Calculated properties

compound & system & method & remark & Arrhenius activation energy of the reaction from the adsorbed state (250 °C) [eV] & log10 of the rate constant of the reaction from the adsorbed state in s⁻¹ (250 °C) & log10 of the reaction probability per collision (250 °C) \\
\hline
bare (111) face of copper & reaction [C2H5S]* + Ru(EtCp)2 → EtCp* + [C2H5S]Ru(EtCp) (Ru(EtCp)2 = bis(ethylcyclopentadienyl)ruthenium) at a full inhibitor layer of ethanethiol (bound by EtSH → C2H5S* + ½ H2; 6.1 per nm²), 1.48 nm² supercell, gas pressure 10 Pa & transition-state theory on rev-vdW-DF2//r²SCAN+rVV10 & not checked against measurements; a higher saddle may lie on the way; a surface atom is drawn up, over an unknown barrier; an inhibitor lifts off the surface, over an unknown barrier; from a constrained structure, not a true saddle; with estimated vibrations & 3.76 & -22.3 & -39.3 \\